r2SCAN+U run on SrZnNiO3 [P21/m, #11] finished: formation energy from the elements = -1.89 eV per atom
r2SCAN+rVV10 run on MgTe [Pm-3n] finished: net magnetic moment μ = 0.00 μB/atom